First-principles data

Compound & Space group & System & Functional & Result & expt. \\
\hline
Tl$_{2}$Cd$_{5}$Se$_{8}$ & I-4m2, No. 119 & - & r2SCAN+rVV10 & mass per unit volume 6.13 g/cm3; formation energy with respect to competing phases 30 meV/atom; atomisation energy per atom 2.75 eV per atom & - \\
InSiS$_{3}$ & P-31m, No. 162 & - & r2SCAN+rVV10 & mass per unit volume 3.63 g/cm3; formation energy with respect to competing phases -1 meV/atom; atomisation energy per atom 4.07 eV per atom & - \\
ZrNi3Ga2 & P63/mmc & - & r2SCAN meta-GGA & mass per unit volume 8.30 g/cm3; formation energy with respect to competing phases 3 meV/atom; atomisation energy per atom 4.74 eV per atom; total DOS at the Fermi energy 0.51 per eV per atom & - \\
ordered AcHg$_{0.5}$Zn$_{0.5}$ & Fm-3m, No. 225 & - & r2SCAN meta-GGA & mass per unit volume 9.51 g/cm3; formation energy with respect to competing phases 13 meV/atom; atomisation energy per atom 2.65 eV per atom; total DOS at the Fermi energy 1.01 per eV per atom & - \\
Y$_{11}$WF$_{36}$ & P1, No. 1 & - & r2SCAN meta-GGA & mass per unit volume 5.56 g/cm3; formation energy with respect to competing phases 86 meV/atom; atomisation energy per atom 6.01 eV per atom & - \\
V$_{5}$Se$_{4}$ & I4/m, No. 87 & no spin & r2SCAN meta-GGA & mass per unit volume 6.61 g/cm3; atomisation energy per atom 4.45 eV per atom; total DOS at the Fermi energy 0.726 per eV per atom & - \\
LaCuW2O8 & P-1 & - & r2SCAN meta-GGA & mass per unit volume 7.10 g/cm3; formation energy with respect to competing phases 13 meV/atom; atomisation energy per atom 6.34 eV per atom & - \\
Sc2MnFe3 & R-3m & - & r2SCAN meta-GGA & mass per unit volume 5.79 g/cm3; formation energy with respect to competing phases 75 meV/atom; atomisation energy per atom 4.30 eV per atom; total DOS at the Fermi energy 0.89 per eV per atom & - \\
Nd$_{8}$AlCr$_{7}$O$_{24}$ & P-1, No. 2 & - & r2SCAN+U & mass per unit volume 7.00 g/cm3; formation energy with respect to competing phases 4 meV/atom & - \\
CaAsI & P21/m & - & r2SCAN meta-GGA & mass per unit volume 4.39 g/cm3; formation energy with respect to competing phases 23 meV/atom; atomisation energy per atom 3.43 eV per atom; total DOS at the Fermi energy 0.06 per eV per atom & - \\
Hf$_{3}$Al$_{3}$C & Fd-3m, No. 227 & - & r2SCAN meta-GGA & mass per unit volume 9.10 g/cm3; formation energy with respect to competing phases 84 meV/atom; atomisation energy per atom 5.94 eV per atom; total DOS at the Fermi energy 0.66 per eV per atom & - \\
Ag$_{7}$Cr$_{8}$Hf$_{8}$SnS$_{32}$ & Fmm2, No. 42 & - & r2SCAN meta-GGA & mass per unit volume 5.37 g/cm3; formation energy with respect to competing phases 35 meV/atom; atomisation energy per atom 4.68 eV per atom; total DOS at the Fermi energy 0.22 per eV per atom & - \\
BaCuSb$_{2}$ & Cmcm, No. 63 & - & r2SCAN+rVV10 & mass per unit volume 6.72 g/cm3; formation energy with respect to competing phases 12 meV/atom; atomisation energy per atom 3.66 eV per atom; total DOS at the Fermi energy 0.28 per eV per atom & - \\
Pt$_{3}$Sb$_{4}$Se$_{2}$ & P31m, No. 157 & - & r2SCAN+rVV10 & mass per unit volume 10.13 g/cm3; formation energy with respect to competing phases 126 meV/atom; atomisation energy per atom 4.26 eV per atom; total DOS at the Fermi energy 0.33 per eV per atom & - \\
CuIn$_{2}$AsS$_{2}$ & I-4m2, No. 119 & - & r2SCAN+rVV10 & mass per unit volume 5.15 g/cm3; formation energy with respect to competing phases 33 meV/atom; atomisation energy per atom 3.62 eV per atom & - \\
B$_{2}$S$_{3}$ & Cmcm, No. 63 & - & r2SCAN meta-GGA & mass per unit volume 1.71 g/cm3; atomisation energy per atom 4.69 eV per atom & B2S3 (monoclinic, P21/c): density = 1.95 g/cm³ (directly measured density); B2S3 (phase not stated): cohesive energy = 4.4 eV per atom (heats of formation) \\
TaWTe$_{4}$ & Pmn2$_{1}$, No. 31 & - & r2SCAN+rVV10 & mass per unit volume 9.25 g/cm3; formation energy with respect to competing phases 9 meV/atom; atomisation energy per atom 4.68 eV per atom; total DOS at the Fermi energy 0.38 per eV per atom & - \\
AlHf4N3 & P63/mmc & - & revTPSS & mass per unit volume 12.00 g/cm3; total DOS at the Fermi energy 0.24 per eV per atom & - \\
La3RuSn2 & Pnma & - & r2SCAN meta-GGA & mass per unit volume 6.91 g/cm3; formation energy with respect to competing phases 27 meV/atom; atomisation energy per atom 4.83 eV per atom; total DOS at the Fermi energy 0.69 per eV per atom & - \\
Ti$_{3}$C$_{2}$ MXene & P6$_{3}$/mmc, No. 194 & - & r2SCAN meta-GGA & mass per unit volume 4.53 g/cm3; formation energy with respect to competing phases 89 meV/atom; atomisation energy per atom 6.67 eV per atom; total DOS at the Fermi energy 0.27 per eV per atom & - \\
YBiO$_{4}$ & P2/c, No. 13 & - & r2SCAN meta-GGA & mass per unit volume 7.61 g/cm3; formation energy with respect to competing phases -7 meV/atom; atomisation energy per atom 5.14 eV per atom & - \\
HgBiAs & P3m1, No. 156 & - & r2SCAN meta-GGA & mass per unit volume 9.18 g/cm3; formation energy with respect to competing phases 76 meV/atom; atomisation energy per atom 1.82 eV per atom; total DOS at the Fermi energy 0.23 per eV per atom & - \\
MgTi$_{3}$O & Cmcm, No. 63 & - & r2SCAN meta-GGA & mass per unit volume 4.12 g/cm3; formation energy with respect to competing phases 153 meV/atom; atomisation energy per atom 4.79 eV per atom; total DOS at the Fermi energy 0.56 per eV per atom & - \\
Sc$_{3}$Te$_{2}$Se & C2/m, No. 12 & - & r2SCAN+rVV10 & mass per unit volume 5.52 g/cm3; formation energy with respect to competing phases 65 meV/atom; atomisation energy per atom 4.85 eV per atom; total DOS at the Fermi energy 0.39 per eV per atom & - \\